Formula; Symmetry; System; Functional; Remark; Result
Pd8As2P; P-1; -; PBEsol; -; electronic DOS in a window of about ±0.4 eV centered on the Fermi energy 0.354 states/eV per atom
Hf2Mo3Ge4; P21/c; Ga substituting for Ge (next to 1 Ge, 3 Hf and 5 Mo), 1 in 16; r2SCAN; -; energy of substitution -0.21 eV
α-Zn3V2O8; -; -; HSE06; doubtful: it includes the strain energy of another functional's geometry; formation energy from the elements -2.04 eV atom⁻¹
(100)-oriented ordered Ta0.875Nb0.125 surface; I4/mmm, #139; 4.6 Å slab; vdW-DF2; -; electronic DOS in a window of about ±0.2 eV centered on the Fermi energy 1.427 states/eV per atom
(11-20)-oriented In2Al2N3P surface; P3m1, #156; 6.8 Å slab; r2SCAN+SOC; -; ionisation energy 5.06 eV
InAl2BP4; Pm, #6; tin dopant on a phosphorus site (Sn_P) (site 4 of 4), 1/16 substitution; r2SCAN+rVV10; -; energy of substitution 0.95 eV
(110)-oriented C49-TiSi2 surface; -; 10.2 Å slab; r2SCAN; -; "mean nearest-neighbour distance 2.461 Å; slab thickness between the outermost nuclei 9.108 Å; min. internuclear distance 2.370 Å"
V2NbTa2C5; R3m, #160; neutral antisite niobium on the tantalum sublattice (Nb_Ta) (site 2 of 2), supercell of 40 atoms; PBEsol; -; electronic DOS in a window of about ±0.4 eV centered on the Fermi energy 0.439 states/eV per atom
H2Cu3O2F4; P21/c, #14; -; PBEsol+D3(BJ); "not the ground state; doubtful"; largest local magnetic moment (spin contribution) 0.596 Bohr magnetons
(001)-oriented Au5Ag6Sn surface; Immm, #71; 12.3 Å slab; r2SCAN; -; specific surface energy 1.05 J m⁻²
BiMoN3; C2/c, #15; -; r2SCAN; -; "directionally averaged hole effective mass (harmonic mean) 0.515 m_0; median photon energy of the optical transitions 3.892 eV"
Hf2Pt2InBi; I-42d, #122; neutral hafnium-site vacancy (V_Hf), pure-element reservoirs, 24-atom supercell; HSE06; doubtful: it includes the strain energy of another functional's geometry; ΔEf 4.07 eV
(010)-oriented In2GaAl2As5 surface; Imm2, #44; 4.1 Å slab; LDA; -; electron affinity χ 3.87 eV
(11-20)-oriented K2Hg2AsSb surface; P3m1, #156; 7.0 Å slab; HSE06; -; ionisation energy 4.25 eV
wolframite-type InVO4; -; yttrium dopant on an indium site (Y_In), 1/4 substitution; PBEsol; -; energy of substitution -5.46 eV
VNi2Si3; P-4m2; -; HSE06; -; electronic DOS in a window of about ±0.4 eV centered on the Fermi energy 0.411 states/eV per atom
(11-20)-oriented CoNi5 surface; P-6m2, #187; 6.1 Å slab; MEAM (force field); -; specific surface energy 2.00 J m⁻²
Ru3CuAl4; P4/mmm, #123; neutral oxygen interstitial defect (O_i), supercell of 32 atoms; PBEsol; -; electronic DOS in a window of about ±0.4 eV centered on the Fermi energy 0.427 states/eV per atom
ordered Ba0.5Sr0.5F; R-3m, #166; -; r2SCAN; -; mean atomic volume 28.4 Å3/atom
(101)-oriented Zr4CuGa surface; P4/mcc, #124; 6.1 Å slab; r2SCAN; -; "mean nearest-neighbour distance 2.721 Å; slab thickness between the outermost nuclei 4.604 Å; min. internuclear distance 2.586 Å"
Mg2CdZn2Se5; I-4m2, #119; -; HSE06; -; calculated electronic band gap 2.41 eV
tetragonal BaFe2As2; I4/mmm; (101) surface, 7.5 Å film; PBEsol; -; "mean nearest-neighbour distance 2.507 Å; slab thickness between the outermost nuclei 5.678 Å; min. internuclear distance 2.300 Å"
Zr5NiSb3; P63/mcm, #193; -; LDA; -; electronic DOS in a window of about ±0.4 eV centered on the Fermi energy 0.689 states/eV per atom
(11-20)-oriented MgCuAs surface; P3m1, #156; 8.2 Å slab; PBEsol; -; electron affinity χ 3.87 eV
Y2Rh3Si; P63/mmc, #194; -; SG4; doubtful: it includes the strain energy of another functional's geometry; formation energy from the elements -0.96 eV atom⁻¹
TiNb3Ga2; -; (010) film, about 13 Å thick (on the ordered crystal's own axes), with In for the outermost Ga; HSE06; -; calculated electronic band gap 0.00 eV
Zr5S2; C2/c; (001) surface, 15.9 Å film; HSE06; -; calculated electronic band gap 0.00 eV
Hf4TaSe10; P-3m1, #164; bismuth dopant on a hafnium site (Bi_Hf) (site 1 of 2), 25% Bi doping; r2SCAN+D3(BJ); -; "unit-cell edge length a 3.732 Å; unit cell dimension c 31.37 Å; average distance from the dopant site to its 6 nearest neighbors 2.823 Å; change in average atomic volume 2.750 %"
Sc2Pt3Al; R-3m, #166; neutral oxygen interstitial defect (O_i), pure-element reservoirs, 24-atom supercell; MACE-MPA-0 (machine-learned potential); -; ΔEf -3.04 eV
Co2PtNi2; I4/mmm, #139; -; PET-OMat-S (machine-learned potential); without LO-TO splitting; top zone-centre optical mode 250 1/cm
IrIn2O6; P42/mnm; -; HSE06; doubtful; calculated electronic band gap 1.02 eV
Ag2AlGaS2Te2; C2, #5; -; LDA; doubtful: it includes the strain energy of another functional's geometry; mixing energy relative to AgGaSTe and AgAlSTe in the I212121 structure 0.384 meV atom⁻¹